Computed values

At the HSE06 level, Hf-site La neighboring Hf-site W in monoclinic HfO2 (charge -1, spin 1, about C1 symmetry, nucleus: O with 2 Hf at 2.05 to 2.09 Å and 1 W at 2.08 Å, 2.08 Å from the atom with the most spin) shows an isotropic ¹⁷O hyperfine coupling a of 2.39 MHz, an axial ¹⁷O hyperfine coupling b (A∥ = a + 2b) of -2.62 MHz, a quadrupole coupling eQVzz/h of ¹⁷O of -3.06 MHz, a field-gradient asymmetry η of 0.49, a net spin on the atom (in its Voronoi cell) of 0.077 electrons and a net s spin on the atom (in its PAW sphere) of -0.001 electrons.
According to r2SCAN on HSE06 geometries, Zr-site Al neighboring Zr-site Ta in monoclinic ZrO2 [P2_1/c] (charge +1, spin 1/2, about C1 symmetry, nucleus: O with 3 Zr at 2.04 to 2.19 Å, 2.78 Å from the atom with the most spin) (remark: a lower, rearranged state exists; in a test radical the isotropic part was over 25% off the all-electron value) has an isotropic ¹⁷O hyperfine coupling a of -10.7 MHz and an axial ¹⁷O hyperfine coupling b (A∥ = a + 2b) of -8.96 MHz.
At the PBEsol on HSE06 geometries level, Al-site Mg neighboring Al-site Mg in sapphire (Al2O3) (charge -1, spin 1/2, about C1 symmetry, nucleus: O with 3 Al at 1.84 to 1.92 Å and 1 Mg at 2.13 Å, 2.55 Å from the atom with the most spin) shows an isotropic ¹⁷O hyperfine coupling a of -4.43 MHz, an axial ¹⁷O hyperfine coupling b (A∥ = a + 2b) of -10.0 MHz, a quadrupole coupling eQVzz/h of ¹⁷O of 3.21 MHz and a net spin on the atom (in its Voronoi cell) of 0.060 electrons.